* YNiB4 [I4/mmm]: DFT (r2SCAN) E_form -0.63 eV/atom
* LaAcCl6 [P-3]: r2SCAN+rVV10 E_form -2.91 eV/atom
* Ca4FeO5 [R-3m]: r2SCAN+U+rVV10 E_form -2.92 eV/atom
* Ag5CuPt2O8 [P2/m]: DFT (r2SCAN) E_form -0.42 eV/atom
* KBaTa2S6 [P-3m1]: DFT (PBEsol) E_form -1.37 eV/atom
* V3O4 [P-1]: r2SCAN+U E_form -2.39 eV/atom
* KCu3Te2 [C2/m]: DFT (r2SCAN) E_form -0.40 eV/atom
* C2N2Se3 [Pnma]: r2SCAN+D4 E_form 0.48 eV/atom